MoAu4 [C2/m, no. 12]; rMS-RPBEl; magnetic moment per atom: 0.00 μB per atom
WCo5 [Cmmm, no. 65]; r2SCAN; magnetic moment per atom: 0.94 μB per atom
BaFeSeO6 [C2, no. 5], moments alternating up-down-up-down; LDA+U; magnetic moment per atom: 0.00 μB per atom
rambergite (MnS), at a pressure of 2 GPa; mBEEF (remark: not the ground state); magnetic moment per atom: 2.50 μB per atom